Computed values

Ni₃CoFe (I4mm) / HSE06 (remark: doubtful: it includes the strain energy of another functional's geometry) / energy of formation: -0.05 eV per atom
MgZn2S2Te (Imm2), (100) surface, 4.0 Å film / PBEsol / ionization potential: 5.38 eV
Pb8S3SeTe4 (R-3m) / HSEsol / calculated widest gap near the Fermi level: 0.776 eV / calculated gap between filled and empty levels: 0.776 eV
Co₄FeMn₅(110) (P4/mmm), 4.0 Å film / PBEsol+DMFT / largest lasting moment of a d shell in the paramagnet: 3.911 μB / largest instantaneous moment of a d shell: 3.988 μB
Ni₂RhNb (Pmmn) / HSE06 / density of states within about 0.4 eV of the Fermi level: 0.360 states/eV per atom
Ni₇TaAs₂ (I4/mmm), neutral Ta vacancy, 50-atom cell, from the pure elements / HSE06 (remark: doubtful: it includes the strain energy of another functional's geometry) / defect formation energy: 1.21 eV
InGa3Al2As6 (C2) / r²SCAN / volume: 23.7 Å³ per atom
AgYCa₂Se₄ (P2/m), P dopant on a Se site (next to 2 Ag, 3 Ca and 1 Y), 1 in 16 / HSE06 / calculated widest gap near the Fermi level: 0.906 eV / calculated gap between filled and empty levels: 0.124 eV / net spin moment of the cell: 1 μB / largest spin moment on one atom: 0.314 μB
MnCu₄Se₄ (I4̄2m), neutral Cu self-interstitial, 36-atom cell / r2SCAN+rVV10 / density of states within about 0.4 eV of the Fermi level: 0.450 states/eV per atom / spin polarisation near the Fermi level: 43.92 % / net spin moment of the cell: 13.69 μB / largest spin moment on one atom: 3.913 μB
chalcopyrite GaAgSe₂, Hg dopant on an Ag site, 1 in 10 / r²SCAN (remark: doubtful) / substitution energy: 1.04 eV
ZnHf₂N (Cmcm) / HSE06 / calculated band gap: 0.00 eV
AlCs₆Sb₃(010) (P2₁/m), 9.7 Å film / PBEsol / calculated smallest direct gap: 0.396 eV
InN / r²SCAN / energy of formation: -0.10 eV per atom [experimental value: formation enthalpy -19.3 kJ/mol, or -0.1 eV/atom (wurtzite)]
GaNi₂La (R3̄m) / r2SCAN+rVV10 / volume: 17.9 Å³ per atom
CdMgSSe(112̄0) (P3m1), 4.2 Å film / HSE06 / surface energy: 0.35 J/m²
AgAuCa₂ (Fm3̄m), neutral Ag vacancy, 32-atom cell / HSE12s / density of states within about 0.4 eV of the Fermi level: 0.552 states/eV per atom
Cu₂PdY₃(110) (P4/mmm), 9.7 Å film / r2SCAN+SOC / density of states within about 0.2 eV of the Fermi level: 0.807 states/eV per atom
CrAgO₃F (C2/m), nanosheet, 2 layers / rVV10 / ionization potential: 7.57 eV
LaRh4Ge2 (P42/mnm) / PBEsol (remark: without LO-TO splitting) / top optical phonon: 259 cm⁻¹
WMoSTe3 (Pm) / LDA / density of states within about 0.4 eV of the Fermi level: 0.341 states/eV per atom
Zn₄AuPt₃(110) (P4/mmm), 6.0 Å film / HSE06 / calculated band gap: 0.00 eV
Cd₄MgSe₅(010) (Cm), 4.3 Å film / vdW-DF-cx (remark: doubtful: it includes the strain energy of another functional's geometry) / surface energy: 0.44 J/m²
Ru2CoNi3Al6 (P3m1), neutral Al-on-Ni antisite (site 1 of 3), 36-atom cell, from the pure elements / vdW-DF2 (remark: doubtful: it includes the strain energy of another functional's geometry) / defect formation energy: 1.81 eV
Co₄Rh₃(112̄0) (R3̄m), 6.5 Å film / PBEsol / work function: 4.56 eV
Pd₂LaBaSb₂ (P3̄m1), P dopant on a Sb site, 1 in 8 / r²SCAN / substitution energy: -0.16 eV
Pu(110) (Fddd), 10.3 Å film / r2SCAN+SOC / calculated band gap: 0.00 eV [experimental value: bulk Pu (γ, orthorhombic, Fddd): band gap 0 eV (metallic, no gap)]
GaAl4PAs4 (Cm) / HISS / calculated smallest direct gap: 2.413 eV
Fe₂LiKCs₄F₁₂ (R3̄m), Ti dopant on a Fe site, 1 in 4 / DSH / calculated widest gap near the Fermi level: 5.489 eV / calculated gap between filled and empty levels: 4.035 eV / net spin moment of the cell: 16 μB / largest spin moment on one atom: 4.480 μB
InSbF6 (C2/m), Ti substituting for In, 1 in 4 / PBEsol (remark: doubtful: it relaxed to a cell whose proportions differ from the given one's by over 8%) / substitution energy: -3.12 eV
NbScC₂(112̄0) (P6₃/mmc), 8.0 Å film / r²SCAN / work function: 3.51 eV
D03 Fe₃Ge(110), 6.0 Å film / HSE06 (remark: doubtful) / spin polarisation near the Fermi level: -22.00 %
Al₉Ag₂CuTi₃ (R3) / PBEsol / volume: 17.3 Å³ per atom